Calculated properties

- InNiBi (#216), Pt replacing Ni (Pt_Ni), 1 in 8: TM (remark: doubtful: it includes the strain energy of another functional's geometry) ΔE_sub -0.61 eV
- Ni₃Sb₄O₆F₆ (#217): HISS (remark: not the ground state) calculated width of the largest electronic gap close to E_F 4.948 eV, calculated gap between the highest occupied and lowest unoccupied levels 4.948 eV, maximum site-projected spin moment 1.817 μ_B
- Mo₂RuCu (#99): SOGGA (remark: doubtful: it includes the strain energy of another functional's geometry) E_f 0.24 eV atom⁻¹
- La2Ni4P3 (I-4m2), (100) surface, 7.9 Å film: MACE-MPA-0 (machine-learned potential) surface energy γ 1.32 J/m^2
- Fe₁₁Ge₅ (#221), neutral Fe monovacancy (V_Fe) (next to 8 Fe), 32-atom cell: r²SCAN+rVV10 electronic DOS in a window of about ±0.4 eV centered on the Fermi energy 0.584 states/eV per atom, spin polarisation in the vicinity of the Fermi level -37.32 %, total spin magnetic moment of the cell 49.26 μ_B, maximum site-projected spin moment 2.969 μ_B
- (010)-oriented CaY₅Se₆ surface (#12), 18.1 Å film: r2SCAN meta-GGA electronic DOS in a window of about ±0.2 eV centered on the Fermi energy 0.472 states/eV per atom
- Na3GaI4 (I4/mmm), Sn substituting for Ga, 1 in 4: r2SCAN meta-GGA lattice parameter a 6.530 Å, c-axis lattice parameter 12.99 Å, average distance from the dopant site to its 6 nearest neighbors 3.307 Å, relative change in mean atomic volume 0.660 %
- Mg₆ZnGa (#38), neutral Mg monovacancy (V_Mg) (site 2 of 4), 32-atom cell: DFT-LDA electronic DOS in a window of about ±0.4 eV centered on the Fermi energy 0.336 states/eV per atom
- ordered CdAl₁.₅In₀.₅O₄ (#166): SCAN+rVV10 volume 11.2 Å^3/atom
- (100)-oriented SrIr₂In₂ surface (#139), 6.7 Å film: r2SCAN meta-GGA nearest-neighbor distance averaged over all atoms 2.686 Å, extent of the slab's atomic coordinates along the surface normal 4.726 Å, minimum nearest-neighbour distance 2.407 Å
- CoPTe (#29): mBEEF directionally averaged hole effective mass (harmonic mean) 0.301 m0
- Ta₃V₂CN₄ (#187), Ti replacing Ta (Ti_Ta) (site 1 of 2), 1 in 12: HSE06 hybrid DFT ΔE_sub -0.16 eV
- ordered Cs₀.₅Rb₀.₅PbBi (#44): r2SCAN meta-GGA E_f -0.40 eV atom⁻¹
- U₂S₃OCl₄ (#160): HSE06+D3(BJ) directionally averaged hole effective mass (harmonic mean) 3.605 m0, Voigt–Reuss–Hill shear modulus 17.12 GPa, VRH Young's modulus 41.58 GPa, Γ-point frequency of the computational cell's topmost phonon branch 1006 1/cm, Voigt-Reuss-Hill Poisson ratio ν_VRH 0.214
- Ga₃P₂As (#12), neutral Ga monovacancy (V_Ga) (next to 1 Ga and 3 P), 36-atom cell: RS-DDH (remark: doubtful) calculated width of the largest electronic gap close to E_F 0.354 eV, calculated gap between the highest occupied and lowest unoccupied levels 0.000 eV
- (001)-oriented clinopyroxene manganese metagermanate surface, 7.7 Å film: DFT-LDA (remark: not the ground state; doubtful: it includes the strain energy of another functional's geometry) surface energy γ 1.41 J/m^2
- LaRhPdGa₂ (#119), Au replacing Pd (Au_Pd), 1 in 5: r2SCAN meta-GGA lattice parameter a 4.243 Å, c-axis lattice parameter 10.66 Å, average distance from the dopant site to its 4 nearest neighbors 2.556 Å, relative change in mean atomic volume 0.432 %
- (100)-oriented BaMg₂O₃ surface (#71), 3.5 Å film: HISS (remark: doubtful: it includes the strain energy of another functional's geometry) surface energy γ 1.19 J/m^2
- CaPt₃P (#6), neutral P monovacancy (V_P), 30-atom cell, from the pure elements: r²SCAN+SOC (remark: doubtful: it includes the strain energy of another functional's geometry) ΔE_f 2.45 eV
- Cd₅ZnS₅Te (#156), neutral S monovacancy (V_S) (site 2 of 5), 36-atom cell, from the pure elements: DFT (PBEsol) ΔE_f 2.96 eV
- Au8Sb, (110) film, about 13 Å thick: HSE06 hybrid DFT calculated electronic band gap 0.00 eV
- (112̄0)-oriented MgScIr₂Ga₂ surface (#164), 4.3 Å film: DFT (PBEsol) (remark: doubtful) electronic DOS in a window of about ±0.2 eV centered on the Fermi energy 0.530 states/eV per atom
- copper metavanadate (CuV₂O₆) (#2): HISS net spin moment 0.11 μB per atom
- Hf₃RhCu₂Al₃ (#157), Zn replacing Al (Zn_Al), 1 in 9: HSE06 hybrid DFT electronic DOS in a window of about ±0.4 eV centered on the Fermi energy 0.498 states/eV per atom